Computed values

Formula & Space group & Case & Functional & Result \\
\hline
Ba1 Ga2 O8 Si2 & C2/c & (11-1) surface, terminated by GaSi over 2 O & r2SCAN & occupied surface-state level above the bulk VBM 1.42 eV; isotropic surface stress f (tensile positive) -0.1 N/m \\
Ba3ZnRu2O9 & P63/mmc & (10-10) surface, ending in half a plane of Ba2Zn2 over O & r2SCAN & occupied surface-state level above the bulk VBM 0.48 eV; isotropic surface stress f (tensile positive) 0.1 N/m \\
Ba1 C1 F1 & C2/m & (20-1) surface, terminated by F over C & r2SCAN & occupied surface-state level above the bulk VBM 0.28 eV; isotropic surface stress f (tensile positive) 0.4 N/m \\
O2 Sr1 & I4/mmm & (105) surface, terminated by half a layer of O2 Sr1 over O2 Sr1 & r2SCAN & occupied surface-state level above the bulk VBM 0.29 eV; offset of the empty surface band minimum below the bulk CBM 0.23 eV; isotropic surface stress f (tensile positive) 0.0 N/m \\
In6 Mo1 O12 & R-3 & (10-11) surface, terminated by InO2 over In & r2SCAN & occupied surface-state level above the bulk VBM 0.48 eV; isotropic surface stress f (tensile positive) -1.2 N/m \\
Ga1 In1 Se4 Zn1 & I-4 & (110) surface, terminated by half a layer of InSe2 over Se & r²SCAN+rVV10 & occupied surface-state level above the bulk VBM 0.44 eV; isotropic surface stress f (tensile positive) 0.6 N/m \\
Cl4 Cs2 Mg1 & Pnma & (100) surface, terminated by Cs over 2 Cl, Cl, Mg and Cs & r²SCAN+rVV10 & occupied surface-state level above the bulk VBM 0.72 eV; isotropic surface stress f (tensile positive) 0.0 N/m \\
Sr3Al3NbSi2O14 & P321 & (10-10) surface, ending in O over Sr & r2SCAN & occupied surface-state level above the bulk VBM 1.02 eV; isotropic surface stress f (tensile positive) -1.4 N/m \\
Co1 Ga2 Se4 & I-4 & (001) surface, terminated by half a layer of Ga over 2 Se & r2SCAN & occupied surface-state level above the bulk VBM 0.30 eV; offset of the empty surface band minimum below the bulk CBM 0.48 eV; isotropic surface stress f (tensile positive) 0.4 N/m \\
Ca2 O4 Si1 & P21/c & (001) surface, terminated by O over 2 Ca & r2SCAN & occupied surface-state level above the bulk VBM 0.88 eV; offset of the empty surface band minimum below the bulk CBM 0.70 eV; isotropic surface stress f (tensile positive) 0.0 N/m \\
O12 S3 Sc2 & R-3c & (0001) surface, terminated by Sc over 3 O & r2SCAN & occupied surface-state level above the bulk VBM 0.22 eV; offset of the empty surface band minimum below the bulk CBM 1.33 eV; isotropic surface stress f (tensile positive) 0.1 N/m \\
Cs1 Nb1 O8 P2 & C2/m & (101) surface, terminated by O over O and 2 O & r2SCAN & occupied surface-state level above the bulk VBM 0.92 eV; isotropic surface stress f (tensile positive) 1.0 N/m \\
Sc2W3O12 & Pbcn & (010) surface, ending in 4 O over W and 2 W & r2SCAN & occupied surface-state level above the bulk VBM 2.22 eV; isotropic surface stress f (tensile positive) 0.0 N/m \\
KNaGeO3 & Pna21 & (100) surface, ending in Na (out of KNaGeO) over O, KGeO (out of KNaGeO), O, O and KNaGeO & r2SCAN & occupied surface-state level above the bulk VBM 0.44 eV; offset of the empty surface band minimum below the bulk CBM 0.20 eV; isotropic surface stress f (tensile positive) 0.3 N/m \\
B2 O8 Si2 Sr1 & Pnma & (101) surface, terminated by half a layer of O over Sr & r2SCAN & occupied surface-state level above the bulk VBM 0.58 eV; offset of the empty surface band minimum below the bulk CBM 0.50 eV; isotropic surface stress f (tensile positive) 0.2 N/m \\
Fe1 O11 P3 & C2/c & (10-1) surface, terminated by O over O & r²SCAN+U & occupied surface-state level above the bulk VBM 0.71 eV; isotropic surface stress f (tensile positive) 0.3 N/m \\
B2 Ba2 Cl1 Gd1 O6 & P21/m & (101) surface, terminated by Cl over 2 O & r2SCAN & occupied surface-state level above the bulk VBM 0.33 eV; isotropic surface stress f (tensile positive) 0.3 N/m \\
O3 W1 & P212121 & (001) surface, terminated by O over WO2 & r2SCAN & occupied surface-state level above the bulk VBM 0.19 eV; offset of the empty surface band minimum below the bulk CBM 0.71 eV; isotropic surface stress f (tensile positive) 1.4 N/m \\
bunsenite (NiO) & - & (110) surface, terminated by NiO over NiO & r²SCAN+U & occupied surface-state level above the bulk VBM 0.72 eV; offset of the empty surface band minimum below the bulk CBM 1.21 eV; isotropic surface stress f (tensile positive) 2.4 N/m \\
B6 Br1 Cs3 H12 Se4 & P63mc & (10-10) surface, terminated by 2 H over Se, B, half a layer of H, B2H2 and Se & r2SCAN & occupied surface-state level above the bulk VBM 0.64 eV; isotropic surface stress f (tensile positive) 0.2 N/m \\
Al2 Bi1 S4 & P4/nnc & (101) surface, terminated by half a layer of S over half a layer of Al, half a layer of S, S, Al, S and Bi & r2SCAN & occupied surface-state level above the bulk VBM 0.19 eV; offset of the empty surface band minimum below the bulk CBM 0.32 eV; isotropic surface stress f (tensile positive) -0.1 N/m \\
Ba1 F6 Zr1 & Cmme & (201) surface, terminated by 4 F over 2 F & r2SCAN & occupied surface-state level above the bulk VBM 0.33 eV; isotropic surface stress f (tensile positive) 1.4 N/m \\
F6 Mg1 Rh1 & R-3 & (0001) surface, terminated by half a layer of Mg over 3 F & r2SCAN & occupied surface-state level above the bulk VBM 0.15 eV; isotropic surface stress f (tensile positive) -0.7 N/m \\
Na1 O11 P3 U1 & P21/c & (100) surface, terminated by 2 O over O & r2SCAN & occupied surface-state level above the bulk VBM 0.62 eV; offset of the empty surface band minimum below the bulk CBM 0.64 eV; isotropic surface stress f (tensile positive) -0.4 N/m \\